DFT results

According to r²SCAN, an O atom (bonded to 1 In and 3 Zn; 3.50 Å from the defect) at interstitial H (charge +1; as a hydroxyl; nearest metals Zn at 2.4 Å, Zn at 2.5 Å, Zn at 2.5 Å, In at 2.7 Å and Ga at 2.9 Å) in amorphous form of InGaZnO4 (remark: not checked against measurements; a learned potential made the glass; without the cell's charged background, about 0.2 eV higher per unit of positive charge; with the core hole its sign may differ) has an initial-state O 1s binding-energy shift (relative to its element's mean in the defect-free film) of 0.24 eV and an initial-state O 1s binding-energy shift (relative to the same atom without the defect) of 0.14 eV.

According to PBEsol ΔSCF on r2SCAN+rVV10 geometries, an N atom (in C8H14HfNO; bonded to 2 C and Hf) of the adsorbed product of the step O-Hf(C5H5)(NMe2)2* + MeOH → O-Hf(C5H5)(NMe2)(OMe)* + HNMe2 (earlier: HfCp(NMe2)3 binds at O-H and loses NMe2 as HNMe2) on hydroxylated α-cristobalite SiO2(101) (single silanols, 4.9 OH/nm²) (coverage = 0.61/nm2) (remark: not checked against measurements; the product may have lower forms) has a core-level N 1s binding-energy shift (relative to N bonded to 2 C and Hf in gaseous HfCp(NMe2)3) of 0.18 eV.